Relaxed structures from a DFT study of interstitial C near the interface of nitrided SiO2 on the polar faces of 4H-SiC

They can include metastable forms and reference structures, such as a clean host or a free molecule. Learned potentials proposed many of the starting structures, and made any amorphous part.

A periodic cell (C84H3N13O62Si122, charge -2), relaxed in r2SCAN:
284
Lattice="11.0972 0 0 -0.4268 11.089 0 -0.4669 -0.38 26.8402" pbc="T T T"
C 7.991 0.705 0.529
C 2.028 2.064 0.715
C 3.301 7.292 0.707
C 0.225 7.954 0.689
C 10.132 2.943 0.792
C 6.349 6.524 0.771
N 5 1.382 0.902
C 1.221 5.06 0.871
N 8.388 8.8 0.881
N 5.417 9.569 0.867
N 2.464 10.251 0.93
N 10.568 10.967 0.861
N 7.1 3.614 0.96
N 4.201 4.29 0.975
N 9.265 5.846 0.982
Si 9.74 1.127 1.31
Si 5.04 7.86 1.305
Si 2.008 8.558 1.339
Si 10.063 9.299 1.297
Si 7.117 10.017 1.267
Si 1.585 0.323 1.366
Si 6.684 1.904 1.36
Si 3.763 2.591 1.376
Si 0.759 3.334 1.445
Si 8.782 4.153 1.442
Si 2.952 5.514 1.441
Si 8.064 7.09 1.414
Si 4.149 10.767 1.369
Si 5.854 4.776 1.458
Si -0.15 6.26 1.477
C 1.588 0.382 3.244
C 9.685 1.122 3.174
C 6.723 1.849 3.218
C 5.004 7.779 3.21
C 2.009 8.504 3.23
C 10.143 9.246 3.206
C 7.139 10.037 3.191
C 3.716 2.598 3.261
C 0.738 3.335 3.304
C 8.843 4.138 3.275
C 5.865 4.831 3.317
C 2.888 5.568 3.302
C -0.105 6.302 3.316
C 7.989 7.077 3.277
C 4.154 10.739 3.251
Si 8.855 10.507 3.84
Si 6.294 0.165 3.877
Si 3.297 0.876 3.893
Si 0.283 1.601 3.905
Si 5.45 3.084 3.93
Si 2.445 3.828 3.923
Si 10.539 4.571 3.945
Si 7.568 5.342 3.948
Si 4.593 6.064 3.917
Si 1.599 6.796 3.912
Si 9.702 7.549 3.905
Si 6.715 8.316 3.867
Si 3.723 9.017 3.868
Si 0.736 9.748 3.872
Si 8.436 2.425 3.951
C 9.184 2.381 5.652
C 7.737 2.79 5.666
C 6.276 0.151 5.789
C 3.339 0.865 5.793
C 0.468 1.554 5.788
C 5.251 3.15 5.804
C 2.383 3.86 5.804
C 10.566 4.671 5.805
C 7.55 5.458 5.808
C 4.579 6.085 5.801
C 1.612 6.819 5.802
C 9.707 7.558 5.793
C 6.696 8.344 5.774
C 3.721 9.015 5.777
C 0.754 9.73 5.777
C 8.874 10.452 5.758
Si 1.667 0.343 6.402
Si 9.893 1.015 6.422
Si 3.634 2.627 6.415
Si 0.671 3.343 6.386
Si 8.813 4.1 6.359
Si 5.87 4.835 6.401
Si 2.875 5.571 6.405
Si -0.105 6.342 6.402
Si 7.981 7.117 6.408
Si 5.007 7.799 6.407
Si 2.029 8.518 6.417
Si 10.142 9.249 6.405
Si 7.149 10.045 6.401
Si 4.167 10.726 6.409
Si 6.483 1.903 6.45
C 1.602 0.35 8.298
C 9.713 1.071 8.303
C 6.67 1.851 8.338
C 3.708 2.601 8.307
C 0.723 3.334 8.288
C 8.821 4.084 8.263
C 5.846 4.826 8.307
C 2.876 5.563 8.296
C -0.126 6.318 8.291
C 7.988 7.064 8.316
C 4.999 7.782 8.312
C 2.015 8.51 8.329
C 10.134 9.255 8.315
C 7.134 9.999 8.305
C 4.143 10.722 8.322
Si 10.08 2.834 8.828
Si 7.986 0.631 8.915
Si 2.018 2.077 8.888
Si 7.13 3.592 8.899
Si 4.143 4.326 8.934
Si 1.157 5.089 8.876
Si 9.266 5.797 8.902
Si 6.281 6.547 8.929
Si 3.294 7.277 8.948
Si 0.3 8.018 8.95
Si 8.422 8.779 8.935
Si 5.429 9.498 8.941
Si -0.101 -0.12 8.95
Si 4.976 1.362 8.955
Si 2.44 10.228 8.961
C 10.081 2.832 10.706
C 7.986 0.635 10.833
C 2.035 2.065 10.761
C 7.133 3.596 10.824
C 1.164 5.102 10.752
C 9.271 5.799 10.827
C 6.277 6.546 10.84
C 8.42 8.783 10.842
C -0.1 -0.105 10.861
C 4.979 1.363 10.856
C 4.145 4.326 10.86
C 3.283 7.269 10.869
C 0.284 8.016 10.871
C 5.418 9.485 10.855
C 2.428 10.223 10.884
Si 0.721 3.331 11.146
Si 9.709 1.145 11.427
Si 6.697 1.875 11.432
Si 8.861 4.06 11.418
Si 7.993 7.046 11.428
Si 1.592 0.392 11.507
Si 3.696 2.6 11.463
Si 5.866 4.819 11.466
Si 2.843 5.538 11.482
Si -0.123 6.272 11.476
Si 4.99 7.751 11.488
Si 1.988 8.491 11.492
Si 10.123 9.278 11.481
Si 7.124 10.003 11.452
Si 4.141 10.723 11.471
C 0.73 3.328 12.878
C 9.725 1.171 13.34
C 6.683 1.884 13.315
C 8 7.057 13.305
C 3.685 2.612 13.385
C 8.898 4.051 13.357
C 5.904 4.832 13.396
C 2.824 5.503 13.435
C -0.13 6.251 13.449
C 4.97 7.722 13.422
C 1.97 8.483 13.389
C 10.115 9.31 13.401
C 7.113 10.01 13.35
C 4.137 10.71 13.371
C 1.593 0.416 13.513
Si 6.257 0.16 13.948
Si 0.355 1.839 13.903
Si 8.406 2.36 13.922
Si 2.208 3.737 13.893
Si -0.379 4.382 13.898
Si 7.662 5.33 13.921
Si 3.688 8.98 13.939
Si 8.807 10.555 13.948
Si 3.334 0.889 14.018
Si 5.423 3.128 13.986
Si 9.678 7.581 13.958
Si 6.702 8.263 13.971
Si 4.553 5.963 14.052
Si 1.565 6.729 14.084
Si 0.72 9.745 14.079
C 0.729 3.304 15.201
O 7.949 5.452 15.546
H 6.717 8.255 15.455
O 8.39 2.197 15.57
O 3.494 8.934 15.57
O 8.56 10.74 15.592
N 6.305 0.41 15.702
O 3.642 0.971 15.651
O 4.555 5.687 15.704
N 9.511 7.773 15.68
N 5.381 3.106 15.759
N 0.741 9.429 15.838
N 1.627 6.791 15.876
Si 7.928 0.759 16.192
Si 5.065 1.468 16.297
H 0.712 3.281 16.291
Si 2.136 8.432 16.299
Si 8.983 6.321 16.435
Si 5.012 4.498 16.729
O 10.349 5.445 16.732
Si -0.619 8.774 16.706
Si 0.607 6.258 17.189
O 6.119 5.17 17.726
O 0.028 7.687 17.743
O 7.927 0.874 17.775
O 3.914 3.937 17.834
O 8.217 6.779 17.758
O 2.595 8.411 17.832
O 9.758 9.688 17.837
O 4.916 1.523 17.92
Si 6.87 6.352 18.526
O 1.16 5.659 18.62
O 5.946 7.677 18.692
O 0.277 0.657 18.825
Si 3.998 2.594 18.751
O 2.514 1.99 18.957
Si 10.008 10.475 19.22
Si 7.62 0.39 19.273
O 6.027 10.343 19.319
Si 2.466 8.855 19.361
O 2.07 10.424 19.365
Si 1.72 0.743 19.564
Si 5.534 8.841 19.743
O 9.001 -0.237 19.793
O 7.43 5.821 19.94
Si 0.678 6.381 20.033
O 3.944 8.787 20.002
O 7.403 1.74 20.13
O 10.135 6.223 20.119
O 1.43 7.842 20.103
O 4.614 2.814 20.219
O -0.377 9.817 20.559
Si 8.799 5.525 20.756
O 8.919 3.894 20.852
O 6.231 8.451 21.139
O 1.418 0.872 21.163
Si 7.91 2.712 21.337
O 1.184 5.656 21.394
Si 5.121 2.619 21.741
Si 0.209 10.683 21.83
O 6.54 3.394 21.892
O 5.442 1.076 22.139
O 7.603 10.42 22.148
O 8.569 6.132 22.222
O 8.642 1.835 22.483
Si 6.609 9.206 22.503
O 3.978 3.119 22.747
O 10.521 0.06 22.762
O 1.264 9.914 22.787
Si 8.963 0.33 23.004
Si 1.284 5.786 23.005
O 5.312 9.816 23.236
O 2.332 6.931 23.441
O 7.338 8.157 23.443
Si 5.286 0.247 23.528
O 1.834 4.375 23.537
Si 7.733 6.604 23.505
O 6.405 5.695 23.67
O -0.111 6.125 23.727
O 3.721 0.234 23.838
Si 3.181 3.662 24.042
Si 2.041 10.369 24.152
O 8.61 0.002 24.558
O 4.592 7.317 24.633
O 6.149 0.879 24.754
O 4.202 4.682 24.764
Si 5.297 5.866 24.832
O 8.644 6.544 24.812
Si 3 7.529 24.785
O 2.59 9.068 24.905
O 1.508 0.141 25.106
O 2.646 2.529 25.055
Si 10.131 6.049 25.112
O -0.05 2.161 25.195
O 8.283 2.359 25.324
O 9.983 4.462 25.436
Si 7.604 0.865 25.527
Si 1.421 1.656 25.695
Si 9.739 2.907 25.83
O 2.561 6.711 26.115
O -0.266 7.15 26.108
O 6.117 5.892 26.207
H 0.8 4.679 26.62

A periodic cell (C84H3N13O62Si122, charge -2), relaxed in r2SCAN:
284
Lattice="11.0972 0 0 -0.4268 11.089 0 -0.4669 -0.38 26.8402" pbc="T T T"
C 8 0.699 0.529
C 2.024 2.062 0.705
C 3.298 7.293 0.712
C 0.219 7.949 0.7
C 10.129 2.942 0.799
C 6.346 6.529 0.753
N 5.008 1.38 0.898
C 1.221 5.061 0.873
N 8.388 8.791 0.88
N 5.416 9.575 0.863
N 2.459 10.253 0.94
N 10.555 10.97 0.889
N 7.098 3.613 0.957
N 4.196 4.289 0.964
N 9.258 5.826 1.007
Si 9.737 1.134 1.318
Si 5.038 7.865 1.306
Si 2.006 8.556 1.348
Si 10.055 9.293 1.304
Si 7.115 10.012 1.263
Si 1.585 0.328 1.371
Si 6.684 1.9 1.356
Si 3.762 2.587 1.374
Si 0.765 3.334 1.441
Si 5.848 4.788 1.443
Si 8.057 7.082 1.416
Si 4.151 10.772 1.373
Si 8.769 4.135 1.451
Si 2.955 5.51 1.45
Si -0.153 6.249 1.485
C 9.693 1.136 3.21
C 6.716 1.843 3.207
C 3.715 2.582 3.234
C 5 7.794 3.205
C 2.003 8.502 3.238
C 10.14 9.244 3.211
C 7.144 10.032 3.185
C 1.587 0.381 3.253
C 0.747 3.338 3.296
C 8.824 4.088 3.311
C 5.869 4.881 3.276
C 2.891 5.565 3.311
C -0.114 6.29 3.328
C 7.994 7.07 3.278
C 4.152 10.743 3.256
Si 8.851 10.494 3.846
Si 6.294 0.159 3.875
Si 3.302 0.893 3.891
Si 0.309 1.609 3.888
Si 8.39 2.349 3.911
Si 2.475 3.821 3.944
Si 10.537 4.559 3.935
Si 7.551 5.339 3.942
Si 4.593 6.077 3.932
Si 1.601 6.787 3.921
Si 9.697 7.547 3.911
Si 6.711 8.306 3.863
Si 3.723 9.025 3.873
Si 0.733 9.746 3.877
Si 5.452 3.167 3.965
C 6.203 3.127 5.666
C 4.753 3.533 5.665
C 6.311 0.111 5.787
C 3.288 0.883 5.795
C 0.348 1.597 5.785
C 8.579 2.297 5.794
C 2.266 3.887 5.814
C 10.485 4.592 5.811
C 7.575 5.427 5.803
C 4.574 6.196 5.796
C 1.588 6.811 5.807
C 9.713 7.564 5.797
C 6.714 8.303 5.772
C 3.711 9.065 5.78
C 0.737 9.744 5.777
C 8.863 10.472 5.76
Si 1.606 0.365 6.396
Si 9.774 1.081 6.399
Si 6.908 1.766 6.448
Si 3.503 2.639 6.445
Si 0.642 3.359 6.413
Si 8.766 4.09 6.385
Si 5.835 4.838 6.371
Si 2.896 5.571 6.396
Si -0.128 6.309 6.402
Si 8.001 7.088 6.408
Si 4.997 7.85 6.408
Si 2.02 8.527 6.413
Si 10.139 9.261 6.408
Si 7.152 9.99 6.402
Si 4.16 10.774 6.408
C 1.589 0.358 8.291
C 9.709 1.088 8.294
C 6.731 1.827 8.339
C 3.7 2.589 8.32
C 0.713 3.332 8.309
C 8.815 4.084 8.277
C 5.843 4.814 8.293
C 2.878 5.564 8.292
C -0.133 6.307 8.29
C 7.988 7.052 8.316
C 5 7.794 8.315
C 2.013 8.514 8.324
C 10.129 9.257 8.315
C 7.143 9.988 8.312
C 4.148 10.73 8.316
Si -0.106 -0.114 8.942
Si 5 1.366 8.921
Si 2.016 2.072 8.905
Si 10.078 2.834 8.867
Si 7.119 3.587 8.899
Si 4.145 4.324 8.911
Si 1.164 5.091 8.879
Si 9.262 5.798 8.916
Si 6.271 6.536 8.916
Si 3.297 7.278 8.941
Si 0.299 8.017 8.944
Si 8.42 8.767 8.94
Si 5.431 9.5 8.943
Si 2.44 10.236 8.948
Si 8.004 0.612 8.954
C 10.079 2.831 10.729
C 4.993 1.366 10.836
C 2.033 2.062 10.771
C 7.134 3.592 10.825
C 1.165 5.102 10.754
C 9.271 5.796 10.835
C 6.276 6.541 10.834
C 8.42 8.775 10.846
C -0.103 -0.104 10.857
C 7.999 0.623 10.857
C 4.144 4.325 10.851
C 3.283 7.27 10.864
C 0.284 8.014 10.867
C 5.42 9.487 10.856
C 2.429 10.227 10.875
Si 0.724 3.333 11.155
Si 9.714 1.139 11.445
Si 6.702 1.871 11.434
Si 8.856 4.06 11.43
Si 7.99 7.041 11.43
Si 1.592 0.39 11.507
Si 3.704 2.6 11.454
Si 5.863 4.817 11.462
Si 2.848 5.537 11.477
Si -0.121 6.271 11.479
Si 4.991 7.749 11.482
Si 1.99 8.492 11.485
Si 10.122 9.275 11.479
Si 7.126 9.994 11.463
Si 4.145 10.728 11.46
C 0.732 3.328 12.885
C 6.686 1.881 13.317
C 7.999 7.054 13.307
C 9.73 1.169 13.352
C 3.689 2.61 13.379
C 8.899 4.049 13.365
C 5.904 4.83 13.395
C 2.826 5.502 13.432
C 4.971 7.721 13.419
C 1.97 8.484 13.383
C 10.116 9.309 13.4
C 7.114 10.004 13.358
C 4.139 10.711 13.364
C 1.594 0.414 13.512
C -0.128 6.251 13.451
Si 6.258 0.157 13.949
Si 0.36 1.839 13.91
Si 8.407 2.358 13.929
Si 2.214 3.736 13.893
Si -0.377 4.382 13.905
Si 7.66 5.328 13.925
Si 3.688 8.981 13.932
Si 3.336 0.888 14.013
Si 5.424 3.127 13.985
Si 4.553 5.962 14.05
Si 9.678 7.579 13.957
Si 6.7 8.258 13.976
Si 8.808 10.551 13.954
Si 1.568 6.729 14.081
Si 0.721 9.743 14.076
C 0.737 3.304 15.207
O 7.948 5.452 15.55
H 6.712 8.243 15.459
O 3.642 0.97 15.646
O 8.389 2.194 15.576
O 3.495 8.937 15.563
O 8.559 10.737 15.597
N 6.304 0.408 15.702
O 4.555 5.686 15.703
N 9.511 7.773 15.679
N 5.38 3.106 15.758
N 0.742 9.428 15.835
N 1.63 6.792 15.873
Si 7.926 0.755 16.195
Si 5.063 1.467 16.296
H 0.723 3.28 16.297
Si 2.139 8.433 16.295
Si 8.984 6.321 16.435
Si 5.013 4.497 16.728
O 10.351 5.445 16.729
Si -0.617 8.773 16.704
Si 0.61 6.258 17.186
O 6.12 5.171 17.724
O 0.032 7.687 17.74
O 7.923 0.872 17.778
O 3.916 3.936 17.835
O 8.22 6.779 17.759
O 2.6 8.414 17.828
O 9.76 9.687 17.835
O 4.914 1.521 17.918
Si 6.871 6.353 18.525
O 1.161 5.659 18.618
O 5.948 7.678 18.691
O 0.279 0.656 18.822
Si 4 2.594 18.751
O 2.515 1.992 18.957
Si 10.011 10.473 19.218
Si 7.623 0.389 19.278
O 6.029 10.344 19.325
Si 2.469 8.855 19.359
O 2.074 10.424 19.363
Si 1.722 0.743 19.562
Si 5.536 8.841 19.744
O 9.004 -0.239 19.793
O 7.429 5.821 19.94
Si 0.678 6.382 20.03
O 3.946 8.786 20.002
O 7.408 1.74 20.134
O 10.135 6.225 20.112
O 1.433 7.842 20.099
O 4.619 2.809 20.22
O -0.372 9.814 20.555
Si 8.8 5.529 20.754
O 8.92 3.899 20.855
O 6.234 8.449 21.139
O 1.418 0.871 21.161
Si 7.913 2.715 21.339
O 1.177 5.66 21.395
Si 5.122 2.619 21.744
Si 0.212 10.68 21.826
O 6.542 3.393 21.895
O 5.442 1.077 22.145
O 7.594 10.432 22.145
O 8.574 6.143 22.219
O 8.65 1.84 22.485
Si 6.61 9.21 22.502
O 3.978 3.121 22.747
O 10.52 0.054 22.755
O 1.267 9.914 22.784
Si 8.965 0.333 23.001
Si 1.279 5.789 23.006
O 5.308 9.812 23.233
O 2.315 6.942 23.444
O 7.35 8.17 23.442
Si 5.286 0.243 23.532
O 1.838 4.382 23.536
Si 7.734 6.613 23.501
O 6.4 5.711 23.654
O -0.117 6.116 23.733
O 3.721 0.233 23.846
Si 3.184 3.666 24.042
Si 2.037 10.37 24.153
O 8.618 0.001 24.555
O 4.579 7.323 24.618
O 6.154 0.868 24.759
O 4.209 4.684 24.763
Si 5.295 5.879 24.819
O 8.639 6.542 24.811
Si 2.989 7.532 24.788
O 2.577 9.071 24.915
O 2.64 2.532 25.05
O 1.498 0.145 25.097
Si 10.125 6.047 25.116
O -0.057 2.166 25.192
O 8.28 2.355 25.327
Si 7.61 0.857 25.527
O 9.971 4.463 25.45
Si 1.414 1.659 25.689
Si 9.732 2.907 25.834
O 2.559 6.711 26.119
O -0.277 7.143 26.118
O 6.125 5.927 26.187
H 0.801 4.689 26.623

A periodic cell (C84H3N13O62Si122, charge -1, net moment 1 μB), relaxed in r2SCAN:
284
Lattice="11.0972 0 0 -0.4268 11.089 0 -0.4669 -0.38 26.8402" pbc="T T T"
C 7.985 0.729 0.543
C 2.031 2.089 0.716
C 3.298 7.313 0.696
C 0.233 7.998 0.66
C 10.124 2.966 0.796
C 6.353 6.547 0.754
N 5.007 1.401 0.921
C 1.221 5.088 0.856
N 9.283 5.947 0.887
N 8.386 8.856 0.861
N 5.409 9.593 0.868
N 2.455 10.284 0.932
N 10.557 11.007 0.882
N 7.101 3.628 0.968
N 4.202 4.31 0.97
Si 9.724 1.151 1.316
Si 8.785 4.247 1.339
Si 5.035 7.878 1.29
Si 2.007 8.585 1.325
Si 10.064 9.327 1.279
Si 7.105 10.046 1.263
Si 1.581 0.356 1.367
Si 6.69 1.921 1.36
Si 3.766 2.614 1.37
Si 0.759 3.363 1.429
Si 5.853 4.801 1.444
Si 2.95 5.537 1.43
Si -0.137 6.311 1.446
Si 8.067 7.151 1.373
Si 4.139 10.784 1.365
C 8.914 4.569 3.113
C 9.698 1.028 3.204
C 6.664 1.804 3.241
C 7.971 7.196 3.245
C 4.992 7.79 3.202
C 2.014 8.531 3.222
C 10.155 9.232 3.192
C 7.115 10.061 3.192
C 4.119 10.733 3.248
C 1.575 0.404 3.255
C 3.726 2.611 3.265
C 0.73 3.351 3.287
C 5.878 4.848 3.3
C 2.892 5.578 3.294
C -0.048 6.369 3.291
Si 8.859 10.421 3.847
Si 6.227 0.121 3.888
Si 3.283 0.886 3.896
Si 0.271 1.616 3.898
Si 5.459 3.098 3.917
Si 2.453 3.838 3.914
Si 10.609 4.663 3.922
Si 7.541 5.507 3.894
Si 4.591 6.07 3.907
Si 1.625 6.83 3.904
Si 9.713 7.554 3.893
Si 6.686 8.353 3.859
Si 3.707 9.017 3.867
Si 0.733 9.755 3.871
Si 8.333 1.96 4.05
C 8.802 3.61 4.142
C 6.235 0.096 5.792
C 3.286 0.87 5.792
C 0.28 1.599 5.791
C 5.453 3.078 5.805
C 2.459 3.826 5.797
C 10.623 4.608 5.801
C 7.539 5.375 5.77
C 4.58 6.056 5.793
C 1.602 6.801 5.796
C 9.702 7.519 5.787
C 6.691 8.284 5.769
C 3.704 8.993 5.777
C 0.731 9.733 5.773
C 8.85 10.415 5.76
C 8.351 2.092 5.941
Si 8.83 3.984 6.074
Si 1.575 0.369 6.4
Si 3.737 2.597 6.411
Si 0.736 3.339 6.404
Si 5.873 4.825 6.409
Si 2.878 5.559 6.41
Si -0.11 6.302 6.42
Si 7.984 7.048 6.416
Si 4.996 7.776 6.413
Si 2.01 8.509 6.423
Si 10.129 9.224 6.413
Si 7.124 9.985 6.408
Si 4.121 10.708 6.421
Si 9.697 1.018 6.461
Si 6.665 1.787 6.487
C 8.823 4.059 8.192
C 1.586 0.352 8.287
C 9.709 1.064 8.325
C 3.731 2.592 8.296
C 0.736 3.324 8.289
C 5.853 4.812 8.303
C 2.879 5.551 8.294
C -0.128 6.301 8.295
C 7.986 7.037 8.31
C 4.993 7.767 8.311
C 2.005 8.5 8.327
C 10.128 9.242 8.315
C 7.128 9.982 8.309
C 4.132 10.713 8.323
C 6.678 1.834 8.358
Si 10.074 2.837 8.837
Si 7.986 0.613 8.948
Si 2.029 2.071 8.887
Si 7.155 3.583 8.903
Si 4.151 4.316 8.94
Si 1.162 5.081 8.885
Si 9.26 5.755 8.886
Si 6.279 6.534 8.934
Si 8.418 8.756 8.94
Si 5.42 9.484 8.947
Si 4.982 1.352 8.964
Si 3.289 7.267 8.953
Si 0.292 8.003 8.958
Si 2.428 10.221 8.96
Si -0.532 10.961 8.958
C 10.084 2.825 10.708
C 7.987 0.618 10.847
C 2.042 2.056 10.755
C 7.139 3.585 10.823
C 1.167 5.092 10.753
C 9.271 5.784 10.819
C 6.276 6.534 10.838
C 8.418 8.768 10.841
C -0.102 -0.115 10.862
C 4.982 1.351 10.857
C 4.148 4.316 10.857
C 3.28 7.259 10.867
C 0.281 8.004 10.871
C 5.414 9.473 10.855
C 2.423 10.215 10.878
Si 0.726 3.321 11.149
Si 9.711 1.135 11.435
Si 6.699 1.864 11.441
Si 8.864 4.051 11.425
Si 7.995 7.03 11.429
Si 1.593 0.382 11.511
Si 3.7 2.59 11.469
Si 5.87 4.808 11.47
Si 2.845 5.527 11.487
Si -0.126 6.259 11.479
Si 4.988 7.738 11.492
Si 1.985 8.481 11.494
Si 10.121 9.265 11.486
Si 7.122 9.986 11.462
Si 4.138 10.712 11.474
C 0.733 3.315 12.879
C 9.726 1.16 13.342
C 6.684 1.873 13.318
C 8.001 7.044 13.303
C 3.687 2.601 13.384
C 8.901 4.039 13.358
C 5.905 4.82 13.395
C 2.825 5.492 13.433
C -0.129 6.24 13.447
C 4.97 7.711 13.42
C 1.969 8.473 13.385
C 10.114 9.299 13.4
C 7.112 9.995 13.354
C 4.137 10.699 13.369
C 1.594 0.406 13.509
Si 0.357 1.829 13.906
Si 8.408 2.35 13.927
Si 2.21 3.726 13.895
Si -0.377 4.371 13.9
Si 7.663 5.318 13.925
Si 3.687 8.97 13.939
Si 6.257 0.149 13.953
Si 3.335 0.878 14.019
Si 5.424 3.118 13.992
Si 9.678 7.569 13.96
Si 6.701 8.248 13.975
Si 8.807 10.543 13.952
Si 4.553 5.952 14.053
Si 1.566 6.719 14.085
Si 0.719 9.733 14.079
C 0.732 3.293 15.202
O 7.95 5.442 15.546
H 6.714 8.235 15.457
O 3.642 0.961 15.648
O 8.391 2.186 15.572
O 3.492 8.925 15.567
O 8.559 10.73 15.593
N 6.305 0.401 15.703
O 4.554 5.676 15.701
N 9.509 7.764 15.678
N 5.38 3.097 15.76
N 0.739 9.42 15.834
N 1.63 6.784 15.873
Si 7.928 0.749 16.198
Si 5.063 1.459 16.3
H 0.717 3.27 16.291
Si 2.135 8.425 16.3
Si 8.984 6.311 16.437
Si 5.012 4.49 16.732
O 10.353 5.435 16.723
Si -0.621 8.766 16.707
Si 0.609 6.248 17.186
O 6.118 5.167 17.724
O 0.03 7.677 17.738
O 7.925 0.867 17.779
O 3.912 3.928 17.832
O 8.22 6.769 17.759
O 2.594 8.412 17.831
O 9.759 9.68 17.839
O 4.912 1.514 17.921
Si 6.871 6.347 18.527
O 1.162 5.651 18.616
O 5.953 7.675 18.696
O 0.277 0.648 18.829
Si 3.996 2.588 18.753
O 2.514 1.986 18.967
Si 10.008 10.466 19.224
Si 7.622 0.384 19.28
O 6.026 10.341 19.327
Si 2.467 8.851 19.363
O 2.071 10.419 19.374
Si 1.719 0.738 19.57
Si 5.534 8.838 19.746
O 9.001 -0.247 19.798
O 7.43 5.812 19.94
Si 0.68 6.375 20.029
O 3.945 8.778 20.003
O 7.41 1.735 20.139
O 10.137 6.218 20.113
O 1.43 7.836 20.101
O 4.622 2.811 20.218
O -0.378 9.808 20.565
Si 8.802 5.524 20.753
O 8.925 3.895 20.863
O 6.227 8.45 21.146
O 1.413 0.865 21.17
Si 7.916 2.712 21.341
O 1.184 5.652 21.393
Si 5.124 2.62 21.739
Si 0.206 10.675 21.833
O 6.545 3.39 21.9
O 5.439 1.077 22.147
O 8.573 6.145 22.216
O 7.593 10.428 22.159
O 8.649 1.838 22.495
Si 6.603 9.209 22.507
O 3.979 3.123 22.744
O 10.52 0.047 22.773
O 1.261 9.911 22.798
Si 8.964 0.331 23.006
Si 1.284 5.788 22.999
O 5.307 9.817 23.249
O 2.334 6.933 23.439
Si 5.281 0.247 23.531
O 1.831 4.38 23.544
Si 7.734 6.613 23.495
O 7.336 8.166 23.452
O 6.405 5.703 23.662
O -0.109 6.129 23.728
O 3.718 0.236 23.854
Si 3.184 3.668 24.034
Si 2.038 10.368 24.157
O 8.612 0.015 24.57
O 4.592 7.324 24.646
O 6.141 0.883 24.767
O 4.204 4.687 24.764
Si 5.297 5.872 24.819
O 8.641 6.546 24.806
Si 2.997 7.532 24.78
O 2.584 9.069 24.921
O 1.511 0.142 25.121
O 2.652 2.538 25.059
Si 10.129 6.062 25.107
O -0.048 2.159 25.199
O 8.278 2.375 25.331
O 9.991 4.469 25.439
Si 7.599 0.879 25.518
Si 1.429 1.662 25.688
Si 9.744 2.913 25.816
O 2.556 6.712 26.114
O -0.257 7.182 26.087
O 6.119 5.887 26.199
H 0.809 4.699 26.606
